W(110) (clean surface), H2O adsorbed on a full inhibitor layer of butyltrihydroxysilane (bound by Si(nBu)(OH)3 → SiC4H11O3* + ½ H2; 5.4 per nm²), simulation cell cross-section 1.48 nm² by optB88-vdW//r2SCAN+rVV10 (remark: r2SCAN+rVV10 missed its lab check on layers' densities and losses; includes a rearrangement of the surface) → energy change on adsorption of the intact molecule (negative if bound) -0.67 eV
surface-hydroxylated (-111)-oriented monoclinic HfO2 carrying 2.3 terminally bound and 2.3 bridged OH per nm², butanethiol adsorbed, simulation cell cross-section 1.31 nm² by optB88-vdW//r2SCAN+rVV10 (remark: not checked against measurements) → energy change on adsorption of the intact molecule (negative if bound) -1.25 eV
bare TiN(100), (dimethylamino)dimethyl(octyl)silane adsorbed, 1.78 nm² cell by RPBE//r2SCAN+rVV10 (remark: not checked against measurements; crowded by its periodic images) → energy change on adsorption of the intact molecule (negative if bound) 1.10 eV
amorphous SiO2 with 4.1 OH per nm², TiI4 adsorbed on a full inhibitor layer of (dimethylamino)trimethylsilane (bound by SiMe3(NMe2) + H* → SiC3H9* + C2H7N; 2.8 per nm²), less one molecule per cell,, 1.45 nm² cell by HSE06-D3(BJ)//r2SCAN+rVV10 (remark: not checked against measurements; one patch of a glass that a learned potential made; the slab has a lower form) → energy change on adsorption of the intact molecule (negative if bound) -0.82 eV
Cu(111) (clean surface), Si(NCO)4 adsorbed on a full inhibitor layer of aniline (bound by aniline → C6H6N* + ½ H2; 5.4 per nm²), less one molecule per cell,, simulation cell cross-section 1.48 nm² by rev-vdW-DF2//r2SCAN+rVV10 (remark: not checked against measurements) → energy change on adsorption of the intact molecule (negative if bound) -0.41 eV
Ru(0001) (clean surface), tricarbonyl(trimethylenemethane)ruthenium adsorbed on a full inhibitor layer of 1,3-diisopropylimidazol-2-ylidene (bound by IiPr → C9H15N2* + ½ H2; 1.9 per nm²), simulation cell cross-section 1.57 nm² by optB88-vdW//r2SCAN+rVV10 (remark: not checked against measurements) → energy change on adsorption of the intact molecule (negative if bound) -0.59 eV